Computed values

With r2SCAN molecular dynamics, we obtain for one impact of a neutral 25 eV Kr atom on bare W(110) (incident along the normal, aimed at a point 0.1 Å from the highest W atom, on a line that passes 0.10 Å from W at the top and 1.48 Å from W 2.1 Å below the top, slab at 0 K) (remark: one trajectory, not a mean) a greatest depth of the Kr (below the host's highest atom, negative above it) of -1.53 Å, a closest approach of the projectile to any W atom of 1.66 Å and a greatest recoil energy of any of the slab's W atoms of 15.42 eV.
Calculations on one impact of a neutral 25 eV Kr atom on Mo(110) + 0.5 ML O (3-fold hollow, 2×1) (incident along the normal, on a line that passes 0.97 Å from Mo 0.1 Å below the top and 1.70 Å from Mo at the top, slab at 0 K) with PBEsol molecular dynamics (remark: not checked against measurements; one trajectory, not a mean) yield a greatest depth of the Kr (below the host's highest atom, negative above it) of -0.92 Å and a greatest recoil energy of any of the slab's atoms of 9.85 eV.